Calculations on an unsupported r-HfO₂(111) film (R3, 4 cation layers) (indexed on a 5.1 × 5.1 × 5.1 Å cell, bare, faces named by its polarization as cut) with one-shot HSE06 on r²SCAN+rVV10 orbitals and geometries (remark: not checked against measurements; the film left that phase as it relaxed, and what it became depends on the search; the k-mesh can miss a band edge) yield an IP of the P+ surface of 6.23 eV, an ionization energy (IE) at the face with negative polarization charge of 8.03 eV, a χ (P⁺ surface) of 1.71 eV, an electron affinity (EA) on the face with negative polarisation charge of 3.51 eV and a computed E_gap (counting any surface states) of 4.52 eV. With HSE06 on r²SCAN+rVV10 geometries, we obtain for a freestanding (100)-oriented antipolar Pbca Hf₀.₅Zr₀.₅O₂ thin film with a thickness of 8 cation layers (indexed on a 10.0 × 5.2 × 5.1 Å cell, Hf and Zr in alternate planes, bare) (remark: this method missed its lab check; the k-mesh can miss a band edge) an ionisation energy from the bulk band edge (mean of both faces) of 8.57 eV.